Computed values

compound, symmetry, case, experimental value, method, result
CuPt-ordered InGaP2, R3m, -1.5% biaxial strain in the (0001) plane, -, DFT (PBEsol), "directionally averaged hole effective mass (harmonic mean) 0.175 mₑ; E_strained − E_unstrained 5.099 meV/atom; average in-plane normal stress (+ tensile, − compressive) -2.415 GPa"
hcp Al, P63/mmc, -, "Al (Fm-3m): longitudinal speed of sound 6.42 km/s (298 K, rolled), transverse speed of sound 3.111 km/s (298 K, quasi-isotropic); Al (fcc, Fm-3m): Poisson's ratio 0.35", DFT (PBE), elastic constant C13 53.83 GPa; elastic constant C33 103.7 GPa; elastic constant C44 8.90 GPa; ν (Hill average) 0.389; isotropic aggregate V_P 6.062 km s⁻¹; transverse wave speed c_T in a polycrystalline solid 2.587 km s⁻¹
Ag-In compound Ag2In3, C2/m, 0.5 GPa, -, DFT (r2SCAN), density of states within about 0.2 eV of the Fermi energy 0.335 states/eV per atom
Na3As, P63/mmc, -, -, DFT (PBE), calculated minimum vertical band gap 0.158 eV